Calculated properties

r²SCAN gives orthorhombic CdGeAs2 in Aem2, #39 (+1.6% biaxial strain in the (100) plane) a distance from cadmium to the furthest atom in its first coordination sphere of 2.699 Å and a strain component in the direction normal to (100) of -1.097 %.

GGA-PBE gives trigonal Fe3Ir6GeSi2 in P-3m1, #164 (on the lattice of Fe3Co6GeSi2) a computed VBM–CBM gap of 0.0 eV.

GW (G0W0 from PBE) predicts that tetragonal ScInN2 in P4/mmm, #123 (-2% uniaxial strain along [110]) has a computed smallest direct gap of 1.544 eV.

PET-OMat-S (machine-learned potential) gives trigonal Ga2AlP2Sb in P3m1, #156 a bulk modulus of 62 GPa.

r²SCAN predicts that HfTaAlC in P-6m2 has a density of states within about 0.4 eV of the Fermi energy of 0.283 states/eV per atom.

GGA-PBE predicts that CsCaBr3 in Pm-3m (on the lattice of CsPbBr3) (remark: without LO-TO splitting) has a top zone-centre optical mode of 117 cm^-1.

GGA-PBE predicts that cubic AlCu in Pm-3m, #221 has a density of states within about 0.2 eV of the Fermi energy of 0.343 states/eV per atom, an average vF of 8.976 10⁵ m/s and a total-energy difference E − E_P-1 of 72.14 meV per atom.

GGA-PBE gives tetragonal AuCuSb in P4/nmm, #129 (on the lattice of AuCuAs) a density of states within about 0.2 eV of the Fermi energy of 0.285 states/eV per atom.

MACE-MPA-0 (machine-learned potential) predicts that orthorhombic Sr2ZrSnO6 in Pmm2, #25 (remark: without LO-TO splitting) has a top zone-centre optical mode of 734 cm^-1.

GGA-PBEsol predicts that ScInO3 in P63/mmc (-3% biaxial strain in the (10-10) plane) has an average volume per atom of 12 Å³ per atom.

vdW-DF-C09 gives SbBP2 in P3m1 (remark: without LO-TO splitting) a top zone-centre optical mode of 794 cm^-1.

GGA-PBE gives Al6PAs3Sb2 in P3m1 (at 2 GPa) a relative volume change of -3.017 %.

GGA-PBE predicts that tetragonal Ba2RuTaO6 in P4/mmm, #123 has an average volume per atom of 14 Å³ per atom.

GGA-PBEsol gives hexagonal LuCuSn in P6_3mc, #186 (+1.6% biaxial strain in the (10-10) plane) an average volume per atom of 20 Å³ per atom.

GGA-PBEsol gives rhombohedral Cs6OBr4 in R-3c, #167 (-0.75% biaxial strain in the (10-10) plane) (remark: doubtful) a directionally averaged hole effective mass (harmonic mean) of 6.819 m_e.

SevenNet-l3i5 (machine-learned potential) gives rhombohedral La2CH in R-3m, #166 an elastic constant C44 of 21.93 GPa, a Poisson's ratio from the Hill-averaged bulk and shear moduli of 0.291, a longitudinal wave velocity of the polycrystalline aggregate of 3.834 km s⁻¹, a shear sound speed (polycrystalline) of 2.081 km s⁻¹ and a Debye temperature derived from elastic moduli of 254.5 K.

DFT-LDA predicts that trigonal BiSb2Se3 in P3m1, #156 (on the lattice of BiSb2Te3) (remark: doubtful) has a density of states within about 0.4 eV of the Fermi energy of 0.152 states/eV per atom.

In the lab, ZnS (phase not stated) shows a density of 4 g/cm³. r²SCAN predicts that hexagonal ZnS in P6_3mc, #186 (started as P63mc (form 1)) has a unit cell dimension a of 3.810 Å, a cell parameter along the c axis of 62.20 Å, a crystal density of 4.139 g/cm3, an avg. NN distance rNN of 2.333 Å and a shortest Zn–X distance (X any atom) of 2.332 Å.

r²SCAN predicts that tetragonal AgAuRe2O8 in I-4, #82 has an average volume per atom of 14 Å³ per atom.

r²SCAN predicts that trigonal Cd4SSe3 in P3m1, #156 has a unit cell dimension a of 4.298 Å, a cell parameter along the c axis of 14.02 Å, a crystal density of 5.320 g/cm3 and an avg. NN distance rNN of 2.614 Å.

GGA-PBEsol predicts that tetragonal MoGeSi in P4/mmm, #123 (+0.75% biaxial strain in the (001) plane) has a density of states within about 0.2 eV of the Fermi energy of 0.140 states/eV per atom, a ΔE vs. the undeformed cell of 1.970 meV per atom and a ⟨σ∥⟩ (tension positive) of 3.290 GPa.

GGA-PBEsol gives tetragonal LaYAl2O6 in I-42m, #121 (-0.8% uniaxial strain along [100]) a ΔE vs. the undeformed cell of 0.680 meV per atom and a uniaxial stress (tension positive) of -2.516 GPa.

rSCAN predicts that cubic NbMo in Pm-3m, #221 has a density of states within about 0.2 eV of the Fermi energy of 0.562 states/eV per atom and an average vF of 8.691 10⁵ m/s.

GGA-PBEsol predicts that TiNi6Ge3Si3 in P-6m2 has an average volume per atom of 12 Å³ per atom.

GGA-PBEsol predicts that monoclinic Sc3SbSe3Te3 in Cm, #8 has a computed smallest direct gap of 0.645 eV.

PBE+D4 gives CaAl2Si2-type BaCd2As2 in P-3m1 an average volume per atom of 28 Å³ per atom.

GGA-PBEsol predicts that GeSn2N4 in Pm has an average volume per atom of 15 Å³ per atom.

PET-OMAD-S+D3(BJ) (machine-learned potential) predicts that rhombohedral Li2AsBiO6 in R3, #146 has a lowest optical-branch frequency at the BZ center (negative for an imaginary mode) of 118.8 cm^-1.

GGA-PBEsol predicts that NbZrN2 in P3m1 has a unit cell dimension a of 3.307 Å, a cell parameter along the c axis of 5.869 Å, a crystal density of 6.337 g/cm3, an avg. NN distance rNN of 2.034 Å, a min. N–1NN distance of 1.987 Å and a distance from nitrogen to the furthest atom in its first coordination sphere of 2.128 Å.

GGA-PBE gives monoclinic Pb3ZrSn2O9 in Cm, #8 (remark: doubtful: it includes the strain energy of another functional's geometry) a formation enthalpy of -1.8 eV/atom.

GFN1-xTB (tight binding) predicts that a two-dimensional structure of NbWSe3S (+0.8% biaxial strain in its plane) has a density of states within about 0.2 eV of the Fermi energy of 0.732 states/eV per atom, a ΔE vs. the undeformed cell of 1.132 meV per atom and a mean normal membrane stress (tension positive) of 0.632 N/m.

GGA-PBEsol predicts that orthorhombic ScCuZn in Cmcm, #63 has a formation enthalpy of -0.3 eV/atom.